First-principles data

## orthorhombic GeP₂S in Pmn2₁
r2SCAN+rVV10 results
m_h* along the heaviest direction: 1.17 m₀
VB1–VB2 splitting at the VBM: 1.25 eV
minimum CB to CB+1 separation ΔE_min around the CBM: 0.17 eV
smallest separation ΔE_min to the next band for near-edge hole states: 1.00 eV
average effective mass of the heavier carrier: 0.61 m₀

## hexagonal Tl₃AsO₄ in P6₃
HSE06 results
calculated band gap: 3.2 eV

## tetragonal ordered Hg₀.₅Zn₀.₅I₂ in P4̄m2
r2SCAN, averaged at 300 K results
average hole effective mass: 1.22 m₀

## orthorhombic Sr₂PtGaGe₂ in Imm2
r2SCAN+rVV10 results
magnetic moment per atom: 0.0 μB/atom

## orthorhombic CdSnAsP in I2₁2₁2₁
r2SCAN+rVV10 results
formation energy per atom: -0.2 eV/atom

## orthorhombic BeB₂ in Cmcm
r2SCAN results
magnetic moment per atom: 0.0 μB/atom

## tetragonal NbH in I4̄m2
r2SCAN results
magnetic moment per atom: 0.0 μB/atom

## tetragonal LiTlI₂ in I4/mcm, temperature: 300
self-consistent phonons (a learned potential corrected by PBEsol, on DFT's structure as the potential relaxed it when warm) results
lowest static phonon frequency in the supercell at 300 K from SCPH with a PBEsol-corrected machine-learning potential: 16 cm^-1
lowest static phonon frequency among modes that double the unit cell at 300 K from SCPH using a potential corrected to PBEsol: 18 cm^-1
static frequency of the lowest zone-center optical phonon at 300 K (SCPH, PBEsol-corrected potential): 23 cm^-1
σ^A (300 K, SCPH, PBEsol-corrected MLIP): 0.44
average atomic volume at 300 K calculated within SCPH on a PBEsol-corrected potential: 32.90 Å^3/atom
vibrational free energy at 300 K (SCPH, PBEsol-corrected ML potential): -81.6 meV/atom